Computed values

- Ba3HfZrTiO9 (P3m1, #156): HSE06 hybrid DFT (remark: doubtful: it includes the strain energy of another functional's geometry) alloy formation enthalpy from the P-3m1 parent compounds Ba3HfZr2O9 and Ba3HfTi2O9 -0.017 meV per atom